Simulation summary

- step RuCl2(CO)3* + Al* → RuCl(CO)3* + AlCl* on Al-terminated RuAl(100) at a pre-existing Al coverage of 14.9 per nm², 1.61 nm² surface supercell: RPBE//rev-vdW-DF2 (remark: the surface itself rearranges; it may split as it lands; the layer is metastable; no saddle was found on the path) maximum energy along the proposed reaction path, relative to the separately adsorbed reactants 0.34 eV
- ALD surface step RuCl4* + B* → RuCl3* + BCl* on Ru(0001) with 23.6 nm⁻² of preadsorbed B, 1.02 nm² surface supercell: r²SCAN+rVV10//rev-vdW-DF2 (remark: the same calculation in rev-vdW-DF2 missed its lab check on clean surfaces' barriers; the surface itself rearranges; a bond is so stretched that an adsorbate may be little more than its pieces; an adsorbed state may be short-lived; the layer has a lower arrangement that the search missed; the barrier may be far too high, as the path may not begin at the reactant's lowest pose; the search may have missed a lower arrangement of the layer; the barrier may be far too high, as the top wasn't joined to the reactant; the barrier may be too low, as DFT didn't follow the whole path; no saddle, as the path falls straight to the products) maximum energy along the proposed reaction path, relative to the separately adsorbed reactants 0.83 eV